crystal, case, functional, remark, result, expt.
Zn in place of Ge or Si at the interface of Si0.5Ge0.5 on Si(110), 1.19×10¹⁴ per cm², r2SCAN, the alloy is an ordered stand-in, segregation energy (from the interior of Si) -0.43 eV; segregation energy (from the interior of Si0.5Ge0.5) 0.04 eV; partition energy (inside Si0.5Ge0.5 less inside Si) -0.48 eV, -
InAlAs2(001)/Tm interface, -, r2SCAN, -, interface energy -2.95 J/m², -
hexagonal Tm(0001)/orthorhombic Rb2PtS2(011) interface, -, r2SCAN+rVV10, -, shortest distance across 2.74 Å; interface dipole 2.19 eV, -
Sn_Si substitutional defect at the Si(001)/C49-TiSi2(010) interface, 0.84×10¹⁴ per cm², r2SCAN, the contact is strongly strained; an idealized interface; this method failed its lab check, segregation energy (from the interior of Si) -0.28 eV; segregation energy (from the interior of C49-TiSi2) -1.52 eV, -
Hf-terminated orthorhombic perovskite-type SrHfO3(101)/Mg(0001) interface, -, r2SCAN+rVV10, -, spacing 2.07 Å, -
1L-InSe/1L-HfNI, -, r2SCAN+rVV10 with HSE06 band edges, this method failed a lab check: barrier for holes, hole barrier from the lower sheet into the upper 1.202 eV, -
ZrO2 with a Ni metal gate, -, r2SCAN with HSE06 band edges, a learned potential made the glass; doubtful, hole barrier 3.609 eV, "Ni on ZrO2 (cubic): Schottky barrier for holes = 3.76 eV (single crystal, (001) face, yttria-stabilised, about 0.5 monolayer Al at interface, XPS)"
α-Ta(110)/TiO2(100) [P4_2/mnm] interface, -, r2SCAN+rVV10, this method failed a lab check: work of separation, work of separation 2.52 J/m², -
InGaP2(001)/YRh5 interface, -, r2SCAN with HSE06 band edges, this method failed its lab check, electron barrier 0.85 eV; hole barrier 0.88 eV, -
Pbca PdSe2(001) on Fm-3m LaN(100), -, r2SCAN+rVV10, -, work of separation 0.74 J/m²; shortest distance across 3.13 Å; interface dipole 1.80 eV, -
lithium niobate-type LiTaO3(11−20)/Co(0001) interface, -, r2SCAN+rVV10, -, spacing 1.51 Å, -
tetragonal Ti5Si4(001)/cubic FeNi3(100) interface, -, r2SCAN+rVV10, -, work of separation 4.60 J/m²; shortest distance across 2.21 Å; contact potential -0.37 eV, -